First-principles data

When AlInBaTe₄(1 0 1) (P4/nbm) (film 8.1 angstroms in thickness) is calculated with DFT-PBEsol, the electron affinity is 3.97 eV.
When a neutral vacant C site (Va(C)) in ZrHfCGe (P6̄m2) (32-atom host supercell, chemical potentials taken from the elemental phases) is calculated with optB88-vdW (remark: doubtful: it includes the strain energy of another functional's geometry), the ΔEf is 3.50 eV.
We ran DFT (LDA) on the (010) surface of TiCoAl (Cmcm) (10.4 Å film) and found that its N(E) within ~0.2 eV of EF is 0.999 states/eV per atom.
When PtHf₂Si₂(1 0 0) (P4/mbm) (film 6.3 angstroms in thickness) is calculated with DFT-HSE06, the valence band maximum below the vacuum level is 4.02 eV.